Relaxed structures from a DFT study of a free-standing (100) film of 8 cation layers cut from tetragonal (P42/nmc) Hf0.5Zr0.5O2; indexed on a 3.6 × 3.6 × 5.2 Å cell, Hf and Zr in alternate planes, with 3 NH3 taken up on each face per 37 Å² cell

They can include metastable forms, forms that only their symmetry keeps from distorting, and reference structures, such as a clean host or a free molecule. Many lattices were held, and may come from another functional. Learned potentials proposed many of the starting structures, and made any amorphous part.

A film (18 H, 8 Hf, 6 N, 32 O and 8 Zr atoms), relaxed in r2SCAN+rVV10:
72
Lattice="5.1805 0 0 0 7.1601 0 0 0 33.6" pbc="T T F"
H 4.541 1.681 7.025
N 5.066 2.096 7.787
H 2.953 0.397 7.912
H 0.698 1.496 7.94
H 3.101 3.422 7.948
H 1.598 6.65 7.946
H 1.446 3.54 7.963
H 2.42 4.883 8.297
N 2.31 3.866 8.407
N 2.369 6.987 8.513
H 4.532 1.98 8.654
H 4.517 5.132 9.61
O 1.047 1.858 10.445
O 4.024 4.952 10.413
O 3.565 1.822 10.469
Hf 2.211 0.188 10.617
Zr 2.268 3.553 10.737
O 1.38 5.437 10.7
Hf 4.838 1.815 12.059
O 3.539 7.043 12.179
Zr 5.091 5.404 12.297
O 0.912 0.158 12.357
O 0.872 3.496 12.37
O 3.49 3.596 12.389
O 4.163 1.683 14.025
O 1.458 5.381 13.994
Zr 2.553 0.026 14.14
O 4.054 5.413 14.145
Hf 2.513 3.628 14.213
O 1.62 1.827 14.33
Zr 0.003 1.793 15.826
O 3.638 0.037 15.931
O 3.637 3.552 15.89
O 1.037 3.657 15.933
Hf 5.138 5.387 15.886
O 1.041 7.11 15.856
Hf 2.637 0.005 17.713
O 1.557 1.734 17.666
O 4.137 1.839 17.71
O 1.554 5.442 17.744
O 4.137 5.354 17.669
Zr 2.592 3.598 17.774
O 0.974 3.564 19.27
Hf 0.081 1.763 19.386
Zr 0.042 5.365 19.459
O 3.72 7.138 19.455
O 1.136 0.011 19.606
O 3.612 3.708 19.575
O 4.284 1.795 21.211
O 1.723 1.896 21.231
O 1.682 5.233 21.243
Zr 2.683 7.147 21.303
O 4.236 5.508 21.421
Hf 2.936 3.576 21.54
Zr 0.326 1.838 22.863
O 1.215 7.115 22.899
Hf 0.383 5.203 22.983
O 4.21 3.57 23.131
O 3.752 0.435 23.187
O 1.547 3.534 23.155
H 3.254 0.263 23.989
H 3.248 3.404 24.945
N 0.23 5.564 25.088
N 0.286 1.522 25.193
H 0.177 0.504 25.3
H 1.152 1.846 25.636
H 4.677 1.964 25.655
H 1.903 3.885 25.663
H 4.828 4.994 25.69
H 1.006 5.897 25.652
N 2.715 3.284 25.812
H 3.242 3.697 26.575

A film (18 H, 8 Hf, 6 N, 32 O and 8 Zr atoms), relaxed in r2SCAN+rVV10:
72
Lattice="5.1805 0 0 0 7.1601 0 0 0 33.5" pbc="T T F"
H 5.162 1.838 6.975
N 4.657 1.463 7.773
H 1.7 3.265 7.758
H 3.112 4.09 7.837
H 1.404 0.124 7.941
H 3.864 2.089 7.935
H 3.066 0.086 7.959
H 2.167 5.857 8.286
N 2.352 3.714 8.393
N 2.215 6.879 8.401
H 0.051 1.599 8.611
H 4.551 5.521 9.598
O 1.071 1.75 10.335
O 3.874 5.486 10.283
O 3.568 1.741 10.5
Zr 2.26 3.478 10.536
Hf 2.273 0.061 10.683
O 1.313 5.381 10.68
Hf 4.876 1.788 12.022
O 3.527 3.712 12.196
O 0.927 0.135 12.322
O 0.908 3.439 12.273
Zr 5.071 5.349 12.254
O 3.541 7.043 12.28
O 1.455 5.343 13.929
O 4.132 1.829 13.96
Hf 2.565 3.589 14.098
O 4.053 5.343 14.122
Zr 2.513 7.157 14.131
O 1.605 1.813 14.277
Zr 5.177 1.812 15.782
O 3.625 3.538 15.847
Hf 5.141 5.351 15.843
O 1.015 7.095 15.807
O 3.634 0.048 15.868
O 1.052 3.645 15.884
O 1.54 1.732 17.616
O 4.139 5.331 17.631
Hf 2.631 0.026 17.656
O 4.148 1.84 17.653
Zr 2.596 3.564 17.718
O 1.578 5.441 17.694
O 0.987 3.564 19.224
O 3.719 0.034 19.378
Hf 0.026 1.788 19.402
Zr 0.079 5.38 19.369
O 3.641 3.549 19.539
O 1.136 0.034 19.57
Zr 2.701 0.029 21.246
O 1.684 1.938 21.227
O 1.665 5.243 21.178
O 4.232 5.496 21.22
O 4.245 1.666 21.304
Hf 2.896 3.589 21.477
Hf 0.319 5.316 22.817
O 1.279 7.156 22.821
Zr 0.331 1.899 22.964
O 4.204 3.637 23
O 1.52 3.628 23.165
O 3.898 7.054 23.217
H 3.221 7.019 23.901
H 2.54 3.78 24.888
N 0.239 1.664 25.107
N 0.376 5.659 25.098
H 0.424 6.681 25.214
H 4.706 5.292 25.54
H 3.907 3.289 25.565
H 1.187 5.254 25.559
H 4.659 1.287 25.663
H 0.89 2.114 25.742
N 3.114 3.916 25.727
H 2.609 3.542 26.525

A film (18 H, 8 Hf, 6 N, 32 O and 8 Zr atoms), relaxed in r2SCAN+rVV10:
72
Lattice="5.1805 0 0 0 7.1601 0 0 0 33.6" pbc="T T F"
H 4.525 1.67 7.024
N 5.053 2.083 7.786
H 2.937 0.386 7.91
H 0.682 1.479 7.936
H 3.086 3.402 7.947
H 1.588 6.629 7.948
H 1.431 3.522 7.965
H 2.407 4.864 8.294
N 2.297 3.848 8.407
N 2.358 6.973 8.513
H 4.521 1.968 8.654
H 4.498 5.118 9.604
O 1.035 1.847 10.444
O 4.02 4.923 10.413
O 3.553 1.806 10.468
Hf 2.199 0.178 10.616
Zr 2.258 3.538 10.738
O 1.372 5.423 10.7
Hf 4.827 1.802 12.06
O 3.529 7.026 12.175
Zr 5.083 5.392 12.292
O 0.902 0.146 12.354
O 0.862 3.483 12.373
O 3.479 3.575 12.391
O 4.164 1.654 14.027
O 1.442 5.374 13.996
Zr 2.548 0.015 14.142
O 4.042 5.394 14.138
Hf 2.5 3.623 14.215
O 1.623 1.815 14.331
Zr 0.004 1.784 15.828
O 3.632 0.002 15.932
O 3.631 3.541 15.887
O 1.029 3.652 15.928
Hf 5.126 5.378 15.875
O 1.035 7.098 15.864
Hf 2.632 0.03 17.716
O 1.543 1.741 17.663
O 4.148 1.811 17.692
O 4.157 5.321 17.687
O 1.599 5.432 17.747
Zr 2.6 3.562 17.778
O 0.994 3.562 19.293
Hf 0.017 1.795 19.445
Zr 0.103 5.385 19.406
O 3.719 0.027 19.453
O 1.133 0.044 19.601
O 3.632 3.502 19.576
O 1.712 5.283 21.225
O 4.276 5.406 21.248
Zr 2.704 0.027 21.305
O 1.723 1.922 21.29
O 4.273 1.692 21.372
Hf 2.935 3.598 21.546
O 1.269 0.015 22.921
Hf 0.327 5.332 22.865
Zr 0.385 1.934 23.006
O 4.202 3.622 23.137
O 1.531 3.66 23.15
O 3.85 6.9 23.198
H 3.255 6.936 23.952
H 3.259 3.766 24.939
N 0.306 1.617 25.148
N 0.293 5.645 25.155
H 0.217 6.666 25.274
H 4.677 5.221 25.622
H 1.153 5.296 25.592
H 1.083 1.306 25.723
H 1.911 3.289 25.661
H 4.84 2.108 25.756
N 2.72 3.898 25.801
H 3.247 3.507 26.576
